First-principles data

Compound & Symmetry & Case & Theory & Remark & Result \\
\hline
4H-carborundum & P6$_{3}$mc & Se-for-C substitution (SeC), 4H polytype, charge +1, spin 1/2, on the hexagonal site of C, about Cs symmetry, nucleus: Se with 4 Si at 2.24 to 2.35 Å, part of the defect, 2.35 Å from the atom with the most spin & r²SCAN on HSE06 geometries & the isotropic part lacks core polarization; in a test radical the isotropic part was over 25% off the all-electron value & isotropic ⁷⁷Se hyperfine coupling constant 266 MHz; ⁷⁷Se anisotropic HFCC A$_{dip}$ (A∥ = A$_{iso}$ + 2A_dip) 6.36 MHz \\
zircon-type hafnium(IV) silicate & - & Ag-for-Si substitution (AgSi) & r2SCAN & - & shortest Ag–O bond length, q = -2 1.93 Å; off-center distance of the Ag dopant, charge state -2 0.67 Å; shortest Ag–O bond length, q = -3 1.98 Å; off-center distance of the Ag dopant, charge state -3 0.86 Å \\
bare zinc-blende ZnS(110) & - & etch step *SH + *SH → *S + H2S(g) (H2S forming from SH and a neighbouring SH; once the site has reacted with 2 HF), 1.22 nm² cell & r²SCAN+rVV10 & not checked against measurements; a higher saddle may lie on the way; a lower path may exist; the initial surface may have a lower form; the saddle covers only a later part of the step; the saddle covers only part of the step; the saddle may be that of another motion & reverse barrier from the adsorbed products 1.94 eV \\
amorphous InGaZnO_x (In/Ga/Zn molar ratio 2/1/2) & - & In atom (neighbours O at 2.09, 2.12, 2.18 and 2.18 Å; H at 1.81 Å; nearest metal Zn at 2.87 Å; 1.81 Å from the defect) at interstitial H (charge -1; as H on metal; nearest metals In at 1.8 Å, Zn at 1.9 Å, Ga at 2.7 Å, Zn at 2.8 Å and In at 3.6 Å) & LAK ΔSCF on r²SCAN geometries & not checked against measurements; a learned potential made the glass; usually not the lowest form at this charge; includes a lasting rearrangement of the glass; without the cell's charged background, about 0.2 eV higher per unit of positive charge & In 3d core-level binding energy shift relative to the In average in the defect-free film 0.06 eV \\
(101) surface of α-cristobalite SiO$_{2}$ with 4.9 Q³ silanols/nm² & - & band of the bend of OH bonded to Hf and O (the higher in wavenumber of 2 such; one mode per cell) at the reacting site after the step O-HfCl3* + H2O2 → O-HfCl2(OOH)* + HCl (earlier: HfCl4 binds at O-H and loses Cl as HCl), cell area 1.6 nm² & rev-vdW-DF2 & such values missed their lab check in r2SCAN+rVV10; the product may have lower forms & vibrational frequency in the harmonic approximation 1232 cm-1 \\
chemisorbed F on the Si-terminated (112) facet of tetragonal MoSi$_{2}$ & - & least strongly bound atom of the F adlayer (9.7 nm⁻², 8 per cell), lowest-energy site, other adatoms remaining on the surface & rev-vdW-DF2 & - & signed vertical distance of F above the clean slab's top atoms 2.13 Å; nearest-neighbor F–Si distance 1.61 Å; distance d_F–F to the nearest neighbouring F of the overlayer 2.48 Å; AIM atomic charge q_F -0.81 e \\
an O vacancy with added 2 H near the interface of amorphous SiO2 on β-Ga2O3(-201) & - & 1.0 Å into the β-Ga2O3 from interface 1 & HSE06 & one site in one model; the passivant doesn't stay bonded at the defect; a nearby site is lower; a lower state of another sort isn't counted; includes a wider rearrangement of the stack; its depth differs with its charge; this method missed its lab check & ε(+4/+2) − E$_{VBM}$(β-Ga$_{2}$O$_{3}$) 1.96 eV \\
amorphous InGaZnO_x (In/Ga/Zn molar ratio 3/1/1) & - & O atom (bonded to 3 In at 2.05 to 2.11 Å), defect-free, melt-quenched sample 7 & HSE06 on r²SCAN geometries & such values missed their lab check; a learned potential made the glass & ¹⁷O quadrupolar coupling constant C_Q 6.06 MHz \\
SiH$_{3}$Cl adsorbed on the Si-terminated TaSi$_{2}$(10$\bar{1}$2) surface pre-covered by 9.2 Cl nm⁻² & - & surface cell area 1.53 nm² & optB88-vdW//rev-vdW-DF2 & the same calculation in rev-vdW-DF2 missed its lab check on clean surfaces; the surface itself rearranges; the layer rearranges into a lower form than its reference; it may split as it lands; may include a further rebuilding of the surface; the layer is metastable; it binds differently on the clean surface & ΔΔE_ads vs. clean surface (positive = weaker binding) 0.45 eV \\
an O vacancy near the interface of GeO2 on Ge(001) & - & 1.9 Å into the amorphous GeO2 from interface 1, total charge 0, reaction: Ge-Ge + HF → Ge-F + H-Ge & r2SCAN & one path at one site in one model; an end point may not be fully relaxed; the products have a lower arrangement; not checked against measurements & E$_{FS}$ relative to neutral site + HF(g) 0.11 eV \\
bare MgO(100) & - & ligand transfer O* + WOF4 → O-WOF3* + F*, which hands F to a top Mg atom (originally bonded to 5 O), 1.41 nm² cell & r²SCAN+rVV10 & the saddle may be that of another motion & interatomic F-Mg distance in the activated complex (bond made by the reaction) 1.89 Å; interatomic W-O distance in the activated complex (bond made by the reaction) 1.86 Å; W-F separation at the saddle point (bond broken in the reaction) 3.69 Å; lower bound for the TS imaginary mode (magnitude) 109 cm-1 \\
isolated C adatom on single-layer MoTe$_{2}$ & - & - & HSE06//r²SCAN+rVV10 & the same calculation in r2SCAN+rVV10 missed its lab check on barriers; the adatom is metastable, as it's lower once it enters or rearranges the surface; it may sink or react before it hops; assumes that the spin changes freely along the path & hopping diffusion barrier E$_{hop}$ along the lowest-barrier direction 1.922 eV \\